Simulation summary

Within r²SCAN, Rh$_{2}$Sr$_{2}$Ge (C2/c, monoclinic) is found to have a Drude plasma energy ħΩ_p of 2.52 eV, an rms Fermi velocity ⟨v_F²⟩^(1/2) of 3.02 ×10⁵ m/s, a product of electrical resistivity ρ and carrier mean free path λ of 25.7 ×10⁻¹⁶ Ω m², a minimum plasma frequency of 1.73 eV, a maximum Drude plasma frequency of 3.36 eV and a ρ$_{0λ}$ along the best axis of 15.8 ×10⁻¹⁶ Ω m².
Within r²SCAN, AlZnMg$_{2}$ (Amm2, orthorhombic) is found to have a Drude plasma energy ħΩ_p of 7.50 eV, an rms Fermi velocity ⟨v_F²⟩^(1/2) of 10.9 ×10⁵ m/s, a product of electrical resistivity ρ and carrier mean free path λ of 10.2 ×10⁻¹⁶ Ω m², a minimum plasma frequency of 6.45 eV, a maximum Drude plasma frequency of 8.74 eV and a ρ$_{0λ}$ along the best axis of 8.01 ×10⁻¹⁶ Ω m².
Within r²SCAN, Y2C2F (C2/c) is found to have a Drude plasma energy ħΩ_p of 2.60 eV, an rms Fermi velocity ⟨v_F²⟩^(1/2) of 4.16 ×10⁵ m/s, a product of electrical resistivity ρ and carrier mean free path λ of 31.5 ×10⁻¹⁶ Ω m², a minimum plasma frequency of 1.08 eV, a maximum Drude plasma frequency of 3.46 eV and a ρ$_{0λ}$ along the best axis of 17.9 ×10⁻¹⁶ Ω m².
PtCuIn (P4/nmm) was studied in r²SCAN, where its Drude plasma energy ħΩ_p equals 6.72 eV, its rms Fermi velocity ⟨v_F²⟩^(1/2) equals 8.88 ×10⁵ m/s, its product of electrical resistivity ρ and carrier mean free path λ equals 10.2 ×10⁻¹⁶ Ω m², its minimum plasma frequency equals 6.19 eV, its maximum Drude plasma frequency equals 6.97 eV and its ρ$_{0λ}$ along the best axis equals 9.76 ×10⁻¹⁶ Ω m².
IrNi$_{8}$Y$_{3}$ (R-3m, rhombohedral) was studied in r²SCAN, where its Drude plasma energy ħΩ_p equals 2.78 eV, its rms Fermi velocity ⟨v_F²⟩^(1/2) equals 2.37 ×10⁵ m/s, its product of electrical resistivity ρ and carrier mean free path λ equals 16.4 ×10⁻¹⁶ Ω m², its minimum plasma frequency equals 2.56 eV, its maximum Drude plasma frequency equals 2.88 eV and its ρ$_{0λ}$ along the best axis equals 15.6 ×10⁻¹⁶ Ω m².
Zn$_{2}$Rh$_{4}$MnTi (P4/mmm, tetragonal) was studied in r²SCAN, where its Drude plasma energy ħΩ_p equals 3.10 eV, its rms Fermi velocity ⟨v_F²⟩^(1/2) equals 3.32 ×10⁵ m/s, its product of electrical resistivity ρ and carrier mean free path λ equals 18.1 ×10⁻¹⁶ Ω m², its minimum plasma frequency equals 2.82 eV, its maximum Drude plasma frequency equals 3.23 eV and its ρ$_{0λ}$ along the best axis equals 16.6 ×10⁻¹⁶ Ω m².
Within r²SCAN, La$_{4}$SiN$_{2}$ (Cmcm, orthorhombic) is found to have a Drude plasma energy ħΩ_p of 2.37 eV, an rms Fermi velocity ⟨v_F²⟩^(1/2) of 3.09 ×10⁵ m/s, a product of electrical resistivity ρ and carrier mean free path λ of 28.6 ×10⁻¹⁶ Ω m², a minimum plasma frequency of 1.68 eV, a maximum Drude plasma frequency of 3.24 eV and a ρ$_{0λ}$ along the best axis of 16.5 ×10⁻¹⁶ Ω m².
Within r²SCAN, ZnCu$_{2}$Mg$_{4}$ (R-3m, rhombohedral) is found to have a Drude plasma energy ħΩ_p of 6.75 eV, an rms Fermi velocity ⟨v_F²⟩^(1/2) of 10.4 ×10⁵ m/s, a product of electrical resistivity ρ and carrier mean free path λ of 11.7 ×10⁻¹⁶ Ω m², a minimum plasma frequency of 6.28 eV, a maximum Drude plasma frequency of 6.98 eV and a ρ$_{0λ}$ along the best axis of 11.1 ×10⁻¹⁶ Ω m².
Within r²SCAN, Al$_{3}$Ir$_{2}$NiZr$_{2}$Hf (Amm2, orthorhombic) is found to have a Drude plasma energy ħΩ_p of 3.63 eV, an rms Fermi velocity ⟨v_F²⟩^(1/2) of 4.42 ×10⁵ m/s, a product of electrical resistivity ρ and carrier mean free path λ of 18.5 ×10⁻¹⁶ Ω m², a minimum plasma frequency of 1.77 eV, a maximum Drude plasma frequency of 5.76 eV and a ρ$_{0λ}$ along the best axis of 7.77 ×10⁻¹⁶ Ω m².
MnSbO$_{4}$ (Cm, monoclinic) was studied in r2SCAN+U, where its Drude plasma energy ħΩ_p equals 1.57 eV, its rms Fermi velocity ⟨v_F²⟩^(1/2) equals 4.88 ×10⁵ m/s, its product of electrical resistivity ρ and carrier mean free path λ equals 98.0 ×10⁻¹⁶ Ω m², its minimum plasma frequency equals 0.08 eV, its maximum Drude plasma frequency equals 2.71 eV and its ρ$_{0λ}$ along the best axis equals 32.8 ×10⁻¹⁶ Ω m².
Rh$_{3}$HfSc$_{2}$Si$_{3}$ (Amm2, orthorhombic) was studied in r²SCAN, where its Drude plasma energy ħΩ_p equals 3.93 eV, its rms Fermi velocity ⟨v_F²⟩^(1/2) equals 4.38 ×10⁵ m/s, its product of electrical resistivity ρ and carrier mean free path λ equals 15.3 ×10⁻¹⁶ Ω m², its minimum plasma frequency equals 1.78 eV, its maximum Drude plasma frequency equals 6.24 eV and its ρ$_{0λ}$ along the best axis equals 6.61 ×10⁻¹⁶ Ω m².
Within r²SCAN, Ga$_{4}$InCu$_{3}$La$_{2}$ (P-4m2, tetragonal) is found to have a Drude plasma energy ħΩ_p of 4.63 eV, an rms Fermi velocity ⟨v_F²⟩^(1/2) of 6.32 ×10⁵ m/s, a product of electrical resistivity ρ and carrier mean free path λ of 15.5 ×10⁻¹⁶ Ω m², a minimum plasma frequency of 3.66 eV, a maximum Drude plasma frequency of 5.05 eV and a ρ$_{0λ}$ along the best axis of 13.0 ×10⁻¹⁶ Ω m².
La$_{6}$SiTe$_{5}$ (C2/m, monoclinic) was studied in r2SCAN+rVV10, where its Drude plasma energy ħΩ_p equals 3.36 eV, its rms Fermi velocity ⟨v_F²⟩^(1/2) equals 5.31 ×10⁵ m/s, its product of electrical resistivity ρ and carrier mean free path λ equals 24.0 ×10⁻¹⁶ Ω m², its minimum plasma frequency equals 3.25 eV, its maximum Drude plasma frequency equals 3.43 eV and its ρ$_{0λ}$ along the best axis equals 22.8 ×10⁻¹⁶ Ω m².
CoScGe$_{2}$ (Pbam, orthorhombic) was studied in r²SCAN, where its Drude plasma energy ħΩ_p equals 1.39 eV, its rms Fermi velocity ⟨v_F²⟩^(1/2) equals 1.78 ×10⁵ m/s, its product of electrical resistivity ρ and carrier mean free path λ equals 49.0 ×10⁻¹⁶ Ω m², its minimum plasma frequency equals 1.18 eV, its maximum Drude plasma frequency equals 1.59 eV and its ρ$_{0λ}$ along the best axis equals 38.6 ×10⁻¹⁶ Ω m².
La$_{4}$Sr$_{2}$P$_{3}$O$_{2}$ (I4/mmm, tetragonal) was studied in r2SCAN+rVV10, where its Drude plasma energy ħΩ_p equals 2.52 eV, its rms Fermi velocity ⟨v_F²⟩^(1/2) equals 5.34 ×10⁵ m/s, its product of electrical resistivity ρ and carrier mean free path λ equals 46.1 ×10⁻¹⁶ Ω m², its minimum plasma frequency equals 0.26 eV, its maximum Drude plasma frequency equals 3.07 eV and its ρ$_{0λ}$ along the best axis equals 30.9 ×10⁻¹⁶ Ω m².
ordered Ba$_{0.2}$Ca$_{0.8}$Mg (P4/mmm, tetragonal) was studied in r²SCAN, where its Drude plasma energy ħΩ_p equals 4.23 eV, its rms Fermi velocity ⟨v_F²⟩^(1/2) equals 5.34 ×10⁵ m/s, its product of electrical resistivity ρ and carrier mean free path λ equals 16.4 ×10⁻¹⁶ Ω m², its minimum plasma frequency equals 3.62 eV, its maximum Drude plasma frequency equals 4.51 eV and its ρ$_{0λ}$ along the best axis equals 14.6 ×10⁻¹⁶ Ω m².
Within r²SCAN, SnAu$_{3}$Ag$_{7}$ (P3m1, trigonal) is found to have a Drude plasma energy ħΩ_p of 5.28 eV, an rms Fermi velocity ⟨v_F²⟩^(1/2) of 8.64 ×10⁵ m/s, a product of electrical resistivity ρ and carrier mean free path λ of 16.3 ×10⁻¹⁶ Ω m², a minimum plasma frequency of 4.92 eV, a maximum Drude plasma frequency of 5.94 eV and a ρ$_{0λ}$ along the best axis of 13.1 ×10⁻¹⁶ Ω m².
Within r²SCAN, NiV$_{2}$B$_{2}$ (P4/mbm, tetragonal) is found to have a Drude plasma energy ħΩ_p of 3.03 eV, an rms Fermi velocity ⟨v_F²⟩^(1/2) of 2.16 ×10⁵ m/s, a product of electrical resistivity ρ and carrier mean free path λ of 12.5 ×10⁻¹⁶ Ω m², a minimum plasma frequency of 2.95 eV, a maximum Drude plasma frequency of 3.06 eV and a ρ$_{0λ}$ along the best axis of 11.7 ×10⁻¹⁶ Ω m².
NpU$_{2}$Na$_{3}$N$_{6}$ (C2/m, monoclinic) was studied in r²SCAN, where its Drude plasma energy ħΩ_p equals 0.63 eV, its rms Fermi velocity ⟨v_F²⟩^(1/2) equals 0.76 ×10⁵ m/s, its product of electrical resistivity ρ and carrier mean free path λ equals 121 ×10⁻¹⁶ Ω m², its minimum plasma frequency equals 0.24 eV, its maximum Drude plasma frequency equals 0.98 eV and its ρ$_{0λ}$ along the best axis equals 60.7 ×10⁻¹⁶ Ω m².
Within r²SCAN, YNiAu (C2/m) is found to have a Drude plasma energy ħΩ_p of 3.80 eV, an rms Fermi velocity ⟨v_F²⟩^(1/2) of 3.85 ×10⁵ m/s, a product of electrical resistivity ρ and carrier mean free path λ of 14.2 ×10⁻¹⁶ Ω m², a minimum plasma frequency of 2.77 eV, a maximum Drude plasma frequency of 4.41 eV and a ρ$_{0λ}$ along the best axis of 10.6 ×10⁻¹⁶ Ω m².
Within r²SCAN, InNi$_{12}$Sb$_{3}$ (P4/mmm, tetragonal) is found to have a Drude plasma energy ħΩ_p of 2.70 eV, an rms Fermi velocity ⟨v_F²⟩^(1/2) of 2.53 ×10⁵ m/s, a product of electrical resistivity ρ and carrier mean free path λ of 18.6 ×10⁻¹⁶ Ω m², a minimum plasma frequency of 2.08 eV, a maximum Drude plasma frequency of 2.96 eV and a ρ$_{0λ}$ along the best axis of 15.4 ×10⁻¹⁶ Ω m².
Y2Ni3AuSn4 (P-4m2) was studied in r²SCAN, where its Drude plasma energy ħΩ_p equals 4.82 eV, its rms Fermi velocity ⟨v_F²⟩^(1/2) equals 6.66 ×10⁵ m/s, its product of electrical resistivity ρ and carrier mean free path λ equals 14.5 ×10⁻¹⁶ Ω m², its minimum plasma frequency equals 4.45 eV, its maximum Drude plasma frequency equals 5.00 eV and its ρ$_{0λ}$ along the best axis equals 13.2 ×10⁻¹⁶ Ω m².
Within r2SCAN+rVV10, La$_{4}$AsPTe$_{2}$ (P2/m, monoclinic) is found to have a Drude plasma energy ħΩ_p of 3.36 eV, an rms Fermi velocity ⟨v_F²⟩^(1/2) of 5.47 ×10⁵ m/s, a product of electrical resistivity ρ and carrier mean free path λ of 24.9 ×10⁻¹⁶ Ω m², a minimum plasma frequency of 2.84 eV, a maximum Drude plasma frequency of 3.66 eV and a ρ$_{0λ}$ along the best axis of 21.4 ×10⁻¹⁶ Ω m².
Within r²SCAN, SrCuAu4In2 (R-3m) is found to have a Drude plasma energy ħΩ_p of 5.74 eV, an rms Fermi velocity ⟨v_F²⟩^(1/2) of 8.82 ×10⁵ m/s, a product of electrical resistivity ρ and carrier mean free path λ of 13.8 ×10⁻¹⁶ Ω m², a minimum plasma frequency of 3.01 eV, a maximum Drude plasma frequency of 6.70 eV and a ρ$_{0λ}$ along the best axis of 10.5 ×10⁻¹⁶ Ω m².